Calculated properties

DFT-r2SCAN run on N on Si's site with added H near the interface of nitrided SiO2 on Si(001), 4.2 Å into the Si from interface 1 (remark: one site in one model; not checked against measurements) finished: E_bind (EF at Si VBM, relative to interstitial H at 8.6 Å depth in Si, positive = bound) = 1.92 eV, energy gained on trapping H from an interstitial site 8.6 Å deep in the Si with EF at Si midgap = 2.30 eV, binding energy relative to interstitial H at a depth of 8.6 Å in the Si (positive if bound) with the Fermi level at the Si conduction band minimum = 2.23 eV